[HSE06] regular Si-Ge bond near the interface of SiO2 on Ge(001), 0.2 Å into the amorphous SiO2 from interface 2, total charge 0, reaction: Si-Ge + H2 → Si-H + H-Ge (remark: one path at one site in one model; not checked against measurements): activation energy for the reverse reaction, E_a,r = 1.30 eV
[RPBE] an O vacancy near the interface of amorphous HfO2 on amorphous SiO2, 5.4 Å into the amorphous SiO2 from interface 1, total charge 0, reaction: Si-Si + H2 → Si-H + H-Si (remark: one path at one site in one model; the products have a lower arrangement; not checked against measurements): activation energy for the reverse reaction, E_a,r = 1.97 eV, ΔE_rxn = 1.57 eV
[HSE06-D3(BJ)//r2SCAN+rVV10 with a CCSD(T) cluster correction] β-Si3N4(0001) with 6.0 NH2 and 6.0 NH per nm², etch step (*N)2(*NH)SiBr + HF(g) → (*N)2SiBrF···*NH2 (HF adding across the Si-N back bond (to *NH)), 1.50 nm² cell (remark: r2SCAN+rVV10 missed its lab check on barriers; a higher saddle may lie on the way; other bonds change too; the product isn't quite the equation's): ΔE‡_rev = 1.81 eV
[r²SCAN] an N dangling bond (backed by three Ga) near the interface of Si3N4 on the polar faces of Al0.25Ga0.75N, 0.9 Å into the Al0.25Ga0.75N from interface 2, the N face, (000-1), of Al0.25Ga0.75N against Si3N4, total charge 0, reaction: N-H + H′2 → N-H′ + HH′ (remark: one path at one site in one model; an end point may not be fully relaxed; more than one step, with one saddle converged; the path dips below its end; not checked against measurements): activation energy for the reverse reaction, E_a,r = 0.86 eV
[r²SCAN] Si dangling bond (three Si back bonds) near the interface of HfO2/SiO2/Si(001), 0.6 Å into the Si from interface 4, the lower (001) face of Si against SiO2, total charge 0, reaction: Si• + HF → Si-F + H (remark: one path at one site in one model; the released atom ends up bonded, not free; not checked against measurements): activation energy for the reverse reaction, E_a,r = 1.36 eV
[RPBE//r2SCAN+rVV10] α-AlF3(01-12) carrying one AlF3 adspecies, ligand transfer F* + BCl3 → Cl* + BFCl2, which hands Cl to the added Al atom (originally bonded to 5 F; already with 2 Cl in place of as many F), A = 1.92 nm² per surface cell (remark: r2SCAN+rVV10 missed its lab check on barriers; a higher saddle may lie on the way; other bonds change too; the barrier may be largely the molecule's release from another site): reverse activation energy from the adsorbed products = 0.50 eV
[RPBE] near-interface Si dangling bond backed by three O, SiO2 on Si(001), 3.1 Å into the amorphous SiO2 from interface 1, total charge 0, reaction: Si• + H2 → Si-H + H (remark: one path at one site in one model; an end point may not be fully relaxed; the products have a lower arrangement; the same calculation in HSE06 missed its lab check): activation energy for the reverse reaction, E_a,r = 0.06 eV, ΔE_rxn = 0.50 eV
[r2SCAN+rVV10] amorphous SiO2 with a surface OH concentration of 4.1 per nm², reaction O-SiH2(NHtBu)* + H2O → O-SiH2(OH)* + tBuNH2 (co-reactant's ligand exchange; following O-H* + SiH2(NHtBu)2 → O-SiH2(NHtBu)* + tBuNH2; the grafted Si is bonded to one O of the surface), lateral cell area of 1.45 nm² (remark: this method missed its lab check on barriers; a higher saddle may lie on the way; one patch of a glass that a learned potential made; the by-product is still bonded): reverse activation energy from the adsorbed products = 0.20 eV
[r2SCAN+rVV10] a regular Ga-O bond near the interface of amorphous Al2O3 on β-Ga2O3(-201), 1.8 Å into the β-Ga2O3 from interface 1, total charge 0, reaction: Ga-O + H2 → Ga-H + H-O (remark: one path at one site in one model; an end point may not be fully relaxed; the products have a lower arrangement; not checked against measurements): activation energy for the reverse reaction, E_a,r = 0.21 eV
[HISS] near-interfacial V_O in an amorphous HfO2/In3GaZn2O8 bilayer, both layers amorphous, 6.4 Å into the amorphous In3GaZn2O8 from interface 1, total charge +2, reaction: H in the O vacancy + H on a nearby anion → the vacancy + H2 (remark: one path at one site in one model; not checked against measurements): activation energy for the reverse reaction, E_a,r = 0.90 eV
[r2SCAN+rVV10] fluorinated monoclinic ZrO2(-111), with 18.0 F per nm², etch step *ZrF5 + *O + HF(g) + H2O(g) → *ZrF5-F + *O-H + H2O(g) (HF splitting its H-F bond over ZrF5 and O, with H2O as the proton's relay), 1.33 nm² cell (remark: not checked against measurements; a barrierless path may exist; a higher saddle may lie on the way; other bonds change too; the product is barely a minimum; the product isn't quite the equation's; the saddle covers only a later part of the step; the saddle covers only part of the step; the saddle may be that of another motion; the surface is metastable, as it has a lower form): reverse activation energy from the adsorbed products = 0.03 eV
[r²SCAN] near-interfacial V_O in an amorphous HfO2/InGaZn4O7 bilayer, both layers amorphous, 2.7 Å into the amorphous InGaZn4O7 from interface 1, total charge 0, reaction: the O vacancy + H2 → 2 H on its cations (remark: one path at one site in one model; may include a change elsewhere in the stack; a lower spin state wasn't relaxed; not checked against measurements): activation energy for the reverse reaction, E_a,r = 1.16 eV
[rev-vdW-DF2//r2SCAN+rVV10] F/Ge(100)-(2×1) with F-Ge-Ge-F dimers, etch step (*Ge)GeF3 + HF(g) → *GeH + GeF4(g) (HF breaking the last Ge-Ge back bond; once the site has reacted with 2 F2), 1.28 nm² slab model (remark: r2SCAN+rVV10 missed its lab check on barriers; a higher saddle may lie on the way; may include the relief of strain in an etched pit; the by-product is still bonded): reverse activation energy relative to the adsorbed products = 1.05 eV
[HISS] Ga dangling-bond centre with two As and one O neighbours near the interface of Al2O3 and cation-terminated In0.5Ga0.5As(001), 0.5 Å into the In0.5Ga0.5As from interface 2, the lower cation-terminated (001) face of In0.5Ga0.5As against Al2O3, total charge 0, reaction: Ga• + H2 → Ga-H + H (remark: one path at one site in one model; the released atom ends up bonded, not free; not checked against measurements): activation energy for the reverse reaction, E_a,r = 0.15 eV
[HISS] normal Si-Si linkage near the interface of Si-lattice-matched strained Si0.75Ge0.25(001) with SiO2, 1.6 Å into the Si0.75Ge0.25 from interface 1, total charge 0, reaction: Si-Si + HF → Si-F + H-Si (remark: one path at one site in one model; the products have a lower arrangement; not checked against measurements): activation energy for the reverse reaction, E_a,r = 1.82 eV, ΔE_rxn = 0.44 eV
[r2SCAN+rVV10] silicon dangling bond back-bonded to one oxygen and two germanium atoms near the interface of HfO2/SiO2 on Si0.75Ge0.25(001) biaxially strained to match silicon, 0.4 Å into the Si0.75Ge0.25 from interface 4, the lower (001) face of Si0.75Ge0.25 against SiO2, total charge 0, reaction: Si-H + H′2 → Si-H′ + HH′ (remark: one path at one site in one model; the same calculation in HSE06 missed its lab check): activation energy for the reverse reaction, E_a,r = 2.34 eV
[HSE06-D3(BJ)//r2SCAN+rVV10] H-terminated Si(001)-(2×1) except at the reaction site, reaction Ge2H6(g) → GeH3* + GeH3* (dissociative adsorption; GeH3 goes to the Si atom and GeH3 to the Ge atom) at the two atoms of one dimer (bare Si and bare Ge), lateral cell area of 2.36 nm² (remark: r2SCAN+rVV10 missed its lab check on barriers; a lower path may exist; other bonds change too; the product isn't quite the equation's): backward reaction barrier = 1.34 eV
[HSE06-D3(BJ)//r2SCAN+rVV10] clean anatase TiO2 (101) slab, etch step *TiCl3 + HCl(g) → *TiCl3-Cl + H (on 1 O) (HCl splitting its H-Cl bond; once the site has reacted with 3 HCl), A = 1.16 nm² per surface cell (remark: not checked against measurements; a higher saddle may lie on the way; a lower path may exist; other bonds change too; the product isn't quite the equation's; the saddle covers only a later part of the step; the saddle covers only part of the step; the saddle may be that of another motion): backward reaction barrier = 0.67 eV
[LC-ωPBE] a Si dangling bond (backed by three Si) near the interface of HfO2 on Si(001), 0.7 Å into the Si from interface 2, the lower (001) face of Si against HfO2, total charge 0, reaction: Si• + H2O → Si-OH + H (remark: one path at one site in one model; the released atom ends up bonded, not free; an end point may not be fully relaxed; more than one step, with one saddle converged; the path dips below its end; not checked against measurements): activation energy for the reverse reaction, E_a,r = 0.68 eV
[rev-vdW-DF2//r2SCAN+rVV10] H-terminated Si(001)-(2×1) except at the reaction site, reaction BH2* + H* → BH* + H2(g) (elimination from an adsorbed fragment; the group's H leaves with the other site's H) at the two atoms of one dimer (Si-BH2 and Si-H), lateral cell area of 2.36 nm² (remark: not checked against measurements; the path's product lies well above the lowest): reverse activation energy from the adsorbed products = 0.58 eV
[HSE06-D3(BJ)//r2SCAN+rVV10 with a ωB97M-V cluster correction] Si(001)-(2×1) with H on the surrounding sites and one C atom in the nearest non-bonded equivalent top-layer site, reaction Ge2H6(g) → GeH3* + GeH3* (dissociative adsorption) at the two atoms of one dimer (bare Si and bare Si), lateral cell area of 2.36 nm² (remark: r2SCAN+rVV10 missed its lab check on barriers; a lower path may exist; other bonds change too; the product isn't quite the equation's): backward reaction barrier = 1.76 eV
[rev-vdW-DF2//r2SCAN+rVV10] Ru(0001) with 4.0 Cl per nm² on its terrace, etch step *RuO3 + *Cl → RuO3Cl(g) (the Ru is an adatom, and takes Cl from the terrace), 1.01 nm² cell (remark: not checked against measurements; a higher saddle may lie on the way; a lower path may exist; a structure isn't fully relaxed; the product is barely a minimum): reverse activation energy from the adsorbed products = 0.03 eV
[HSE06] an O vacancy near the interface of amorphous Al2O3 on amorphous InGa3Zn2O8, 5.2 Å into the amorphous Al2O3 from interface 1, total charge +2, reaction: H in the O vacancy + H on a nearby anion → the vacancy + H2 (remark: one path at one site in one model; the H2 is bound to the site; the products have a lower arrangement; not checked against measurements): activation energy for the reverse reaction, E_a,r = 0.09 eV
[HISS] near-interfacial V_O in an amorphous Al2O3/InGaZnO4 bilayer, both layers amorphous, 1.4 Å into the amorphous Al2O3 from interface 2, total charge +1, reaction: H in the O vacancy → the vacancy + H on a nearby anion (remark: one path at one site in one model; may include a change elsewhere in the stack; more than one step, with one saddle converged; the products have a lower arrangement; not checked against measurements): activation energy for the reverse reaction, E_a,r = 1.19 eV